compound & symmetry & method & formation energy [eV per atom] \\
\hline
CsSc2SbTe2 & P-3m1 & r²SCAN & -1.34 \\